formula & symmetry & case & lab value & functional & remark & calculated Eg [eV] \\
\hline
Ir3Hf2Mg & P4/mmm & - & - & HSEsol & - & 0.00 \\
alpha-sodium monouranate (100) & - & 5.7-Å-thick slab & - & hybrid DFT (HSE06) & - & 4.05 \\
ordered AlP0.25As0.25Sb0.5 (11-20) & P3m1 & 8.3-Å-thick slab & - & hybrid DFT (HSE06) & - & 1.83 \\
MoKCs2Br3Cl3 & Fmm2 & - & - & DFT (PBEsol) & - & 1.21 \\
HfZr3N4 & P4/mmm & - & - & hybrid DFT (HSE06) & - & 0.00 \\
Ta2MoN3 & P-6m2 & (11-20) surface, 4.4 Å film & - & HISS & - & 0.00 \\
Co3GaAl2Zn & C2/m & - & - & PBEsol+DMFT & - & 0.00 \\
BaTiBi3 & P63/mmc & - & - & DFT (PBEsol) & - & 0.00 \\
stibnite (diantimony trisulfide) & - & - & band gap = 1.7 eV (orthorhombic, 300 K) & r²SCAN+D3(BJ) & - & 1.47 \\
NiFe2Te2 & Ibam & - & - & r²SCAN+D3(BJ) & - & 0.00 \\
Sn2RhCa (001) & Cmcm & 3.7-Å-thick slab & - & SCAN+rVV10 & - & 0.00 \\
Sn5Pt2 (10-11) & R-3m & 3.9-Å-thick slab & - & DFT (PBEsol) & - & 0.00 \\
AgBa5 (110) & P4/mmm & 11.7-Å-thick slab & - & BEEF-vdW & - & 0.00 \\
InLuTeSe & Cm & - & - & r²SCANh & - & 1.34 \\
LaPtGe2 & P21/m & - & - & hybrid DFT (HSE06) & - & 0.00 \\
AlIn2P3 & Cmc21 & - & - & HSE12 & - & 2.38 \\
Nb2Hf2CN3 & P2/m & - & - & HISS & - & 0.00 \\
Zr3SSe5 & Cm & - & - & TASK & - & 1.14 \\
SrNa2O2 & P-3m1 & - & - & hybrid DFT (HSE06) & - & 4.26 \\
Al3PdCaSr2Ge2 & Amm2 & - & - & DFT (LDA) & - & 0.00 \\
Ga2RhRu2Mn & C2/m & - & - & HSE12s & not the ground state & 0.00 \\
PtPdS4 & C2/m & - & - & DFT (LDA) & - & 0.46 \\
Nb2HfSe6 & C2/m & - & - & rev-vdW-DF2 & - & 0.00 \\
Zr2Nb2CN3 & R3m & - & - & TM & - & 0.00 \\
PdTi5Sb2 (101) & I4/mcm & 11.5-Å-thick slab & - & SG4 & - & 0.00 \\
Sn2SSe3 & R-3m & - & - & r²SCAN+rVV10 & - & 0.77 \\
La3LuW6O24 & P1 & - & - & hybrid DFT (HSE06) & - & 5.20 \\
Pt2Pd3Cu & P4/mmm & (110) surface, 3.9 Å film & - & DFT (PBEsol) & - & 0.00 \\
copper indium disulfide (CuInS2) & R3m & (11-20) surface, 9.7-Å-thick slab & bulk CuInS2 (chalcopyrite, I-42d): band gap = 1.5 eV (298 K) & N12-SX & - & 0.99 \\
Al3NiCo2 (110) & P4/mmm & 8.0-Å-thick slab & - & DFT (PBEsol) & - & 0.00 \\
Co2Ir3W & - & (110) thin film, thickness t ≈ 8 Å (ordered-cell indices), Ru substitution at the outermost Co sites & - & HISS & - & 0.00 \\
Sn2CuAu & P-3m1 & - & - & r²SCAN+SOC & - & 0.00 \\